tetragonal Ruddlesden-Popper Sr3Hf2O7, [110] axis strained uniaxially by +1.2% by DFT-PBE → cell length a 4.146 angstrom, lattice constant c 20.99 angstrom, density 6.738 g/cc, mean distance to the closest neighbouring atom 2.201 angstrom, smallest first-neighbour distance of hafnium 2.072 angstrom, distance from Hf to its farthest first-shell neighbor 2.090 angstrom
WMo2TaSe8 (space group P-6m2, no. 187) by PBE+D3(BJ) → theoretical band gap 0.0 eV
In2Ga5As7 (space group P1, no. 1), +2.4% equibiaxial strain in (100) by DFT-PBE (remark: doubtful: it relaxed to a cell whose proportions differ from the given one's by over 8%) → strain-induced change in total energy 9.775 meV/atom, ⟨σ∥⟩ (tension positive) 2.564 GPa
Mg4S2SeTe (space group P3m1), -4.5% biaxial strain in the (0001) plane, other dimensions held by HSE06@PBE → theoretical Eg^dir 1.957 eV
SnGe3SSe3 (space group Pm, no. 6), [001] axis strained uniaxially by +3% by GW (G0W0@PBE) → theoretical band gap 0.7 eV
HfZr2WBr12 (space group R-3m, no. 166) by DFT (LDA) → ΔEf -1.2 eV atom⁻¹
Zn2HfSnO6 (space group R3) by optB86b-vdW (remark: doubtful: it includes the strain energy of another functional's geometry) → ΔEf -2.3 eV atom⁻¹
Ga2Al2NP3 (space group P1, no. 1) by PET-MAD-S 1.6 (machine-learned potential) → average volume per atom 17 Å3/atom